When a CdZnS₂(120) slab (space group Pmc2₁) is calculated with DFT (r2SCAN), the surface energy is 0.45 J/m2.

We ran PBEsol+DMFT at 600 K with a fixed double counting, paramagnetic on MnGe₂ (space group I4/mcm) (double counting: fixed, bands: pbesol, kelvin: 600) and found that its paramagnet's gap by DMFT is 0.0 eV, its mass enhancement by DMFT is 3.45, its electronic heat capacity coefficient γ by DMFT, per formula unit is 37.1 mJ/(mol K²), its paramagnet's largest lasting local moment along one axis by DMFT is 1.63 μB and its largest instantaneous local moment along one axis by DMFT is 2.46 μB.

When V4Mo9N14 (space group P63/m) is calculated with DFT (r2SCAN), the shear modulus is 232.8 GPa and the Young's modulus is 562 GPa.

When SrBeO₂ (space group P3₁21) is calculated with DFT (r2SCAN), the net magnetic moment is 0.00 μB/atom.

When Pt₃P₄ (space group Pca2₁) is calculated with r²SCAN+rVV10, the density is 10.58 g/cm³, the energy above competing phases is 132 meV/atom, the cohesive energy is 5.22 eV/atom and the states at Fermi level is 0.30 per eV per atom.

When Ba₆ScTaTc₄O₁₈ (space group P6₃mc) is calculated with DFT (r2SCAN), the volume is 13.6 Å³/atom.

We ran r²SCAN+U on Co₃AuO₆ (space group C2/m) and found that its formation energy is -0.85 eV/atom.

We ran DFT (r2SCAN) on Sr₃SnO₄ (space group P2₁/m) and found that its formation energy is -2.58 eV/atom.

We ran DFT (r2SCAN) on MnFeHfN₃ (space group Pc) and found that its volume is 11.8 Å³/atom.

When a Fe₅Co₂(10-14) slab (space group R-3m) is calculated with DFT (r2SCAN), the surface energy is 2.79 J/m2.

When a hexagonal Ni₂P(21-31) slab (NSP calculation) is calculated with DFT (r2SCAN), the surface energy is 1.18 J/m2.

When MgTe (space group P4/nmm) is calculated with r²SCAN+rVV10, the bulk modulus is 18 GPa.

When ZrO₂ (space group P4₂/nmc) (NSP calculation) is calculated with DFT (r2SCAN), the density is 6.04 g/cm³ and the cohesive energy is 7.51 eV/atom. Experiment gives ZrO2 (P21/c) a cohesive energy of 7.59 eV per atom (atomization enthalpy at 298 K, from measured heats, thermochemical cycle). Experiment gives ZrO2 (tetragonal, P42/nmc) a density of 6.1 g/cm³ (high-temperature form).

When TaB6 (space group R-3m) is calculated with DFT (r2SCAN), the formation energy is -0.27 eV/atom.

When TiCoNi₂Sb₄ (space group P3m1) is calculated with r²SCAN+rVV10, the volume is 18.5 Å³/atom.

We ran DFT (r2SCAN) on PtIn2Se5 (space group I-4m2) and found that its net magnetic moment is 0.00 μB/atom.